| Crystal | Case | Theory | Remark | Result |
|---|---|---|---|---|
| bare TiN(100) slab | reaction [C2H3O2]* + HfCl4 → Cl* + [C2H3O2]HfCl3* at a full inhibitor layer of acetic acid (bound by AcOH → C2H3O2* + ½ H2; 5.6 per nm²), supercell area 1.78 nm², p_gas = 10 Pa | transition-state theory on optB88-vdW//r2SCAN+rVV10 | not checked against measurements; from a constrained structure, not a true saddle; in the adsorbed product the ligand only bridges to the surface; other bonds change too; with estimated vibrations | log10 of the reverse rate constant in s⁻¹ at 250 °C -4.3 |
| Cu (111), bare | reaction Hf(NEtMe)4 → C12H31HfN4* + H* (by C-H scission; Hf(NEtMe)4 = tetrakis(ethylmethylamido)hafnium) at a full inhibitor layer of acetic acid (bound by AcOH → C2H3O2* + ½ H2; 6.7 per nm²), less one molecule per cell,, supercell area 1.48 nm², p_gas = 10 Pa | transition-state theory on rev-vdW-DF2//r2SCAN+rVV10 | not checked against measurements; a product has no bond to the surface, and might desorb; an unconfirmed saddle; the inhibitors move aside, over an unknown barrier; with estimated vibrations | log10 of the reverse rate constant in s⁻¹ at 250 °C 5.4 |
| a-HfO2 (6.7 OH/nm²) | reaction O-H* + Hf(MeCp)2Me2 → O-Hf(MeCp)2Me* + CH4 (Hf(MeCp)2Me2 = dimethylbis(methylcyclopentadienyl)hafnium), supercell area 1.19 nm², p_gas = 10 Pa | transition-state theory on rev-vdW-DF2//r2SCAN+rVV10 | this method missed its lab check on sticking probabilities; a higher saddle may lie on the way; an approximate top, which may be no true saddle; one patch of a glass that a learned potential made | log10 of the reverse rate constant in s⁻¹ at 250 °C -11.2; log10 of the fraction of impinging molecules that react at 250 °C -4.8 |
| amorphous Al2O3 with 7.2 OH per nm² | reaction O-H* + Ta(NMe2)5 → O-Ta(NMe2)4* + HNMe2 (Ta(NMe2)5 = pentakis(dimethylamido)tantalum), 1.11 nm² cell, gas at 10 Pa | transition-state theory on r2SCAN+rVV10 | this method missed its lab check on sticking probabilities; one patch of a glass that a learned potential made; other bonds change too; the slab has a lower form | log10 of the reverse rate constant in s⁻¹ at 250 °C 4.5; log10 of the fraction of impinging molecules that react at 250 °C 0.0 |
| Ru (0001), bare | reaction Ru(tmm)(CO)3 → Ru(tmm)(CO)2* + CO* (Ru(tmm)(CO)3 = tricarbonyl(trimethylenemethane)ruthenium) at a full inhibitor layer of benzotriazole (bound by benzotriazole → C6H5N3*; 1.9 per nm²), less one molecule per cell,, supercell area 1.57 nm², p_gas = 10 Pa | transition-state theory on rev-vdW-DF2//r2SCAN+rVV10 | not checked against measurements; with estimated vibrations | log10 of the reverse rate constant in s⁻¹ at 250 °C 10.7; log10 of the forward rate per site in s⁻¹ at 250 °C, ignoring the reverse reaction 4.2 |
| W (110), bare | reaction Mo(CO)6 → Mo(CO)5* + CO* at a full inhibitor layer of butyltrihydroxysilane (bound by Si(nBu)(OH)3 → SiC4H11O3* + ½ H2; 5.4 per nm²), less one molecule per cell,, supercell area 1.48 nm², p_gas = 10 Pa | transition-state theory on r2SCAN+rVV10 | not checked against measurements; from a constrained structure, not a true saddle; other bonds change too; the inhibitors move aside, over an unknown barrier; the reference layer relaxed to a lower form; with estimated vibrations | log10 of the reverse rate constant in s⁻¹ at 250 °C 5.9 |
| NH2/NH-terminated amorphous Si3N4 (4.3 NH2/nm², 4.3 NH/nm²) | reaction WF6 → WF5* + F* (opening one of the surface's Si-N bonds), supercell area 1.16 nm², p_gas = 10 Pa | transition-state theory on optB88-vdW//r2SCAN+rVV10 | r2SCAN+rVV10 missed its lab check on sticking probabilities; a higher saddle may lie on the way; an unconfirmed saddle; its edge-sharing tetrahedra may be unusually reactive; one patch of a glass that a learned potential made; the slab has a lower form; with estimated vibrations | log10 of the reverse rate constant in s⁻¹ at 250 °C 1.6 |
| a-SiO2 (4.1 OH/nm²) | reaction [C4H9O3P]H* + MoO2Cl2 → [C4H9O3P]MoO2Cl* + HCl at a full inhibitor layer of butylphosphonic acid (bound by BuPO3H2 + OH* → PC4H10O3* + H2O; 3.4 per nm²), supercell area 1.45 nm², p_gas = 10 Pa | transition-state theory on ωB97M-V//r2SCAN+rVV10 | not checked against measurements; a chelated product may be lower; one patch of a glass that a learned potential made; the slab has a lower form; with estimated vibrations | log10 of the reverse rate constant in s⁻¹ at 400 °C 11.3 |